DFT results

B1WC run on trigonal SbTe (P-3m1, trigonal), manganese on the antimony site (MnSb) (site 1 of 3), site fraction 1/18 (remark: doubtful: the moment doesn't fit the electron count, so bands are partly filled on this k-mesh) finished: calculated largest spacing between adjacent energy levels near the Fermi level = 0.219 eV, calculated ε(lowest unoccupied) − ε(highest occupied) = 0.000 eV, net magnetic moment of the simulation cell (spin only) = 4.5 μ_B, max. atomic spin moment ms = 4.371 μ_B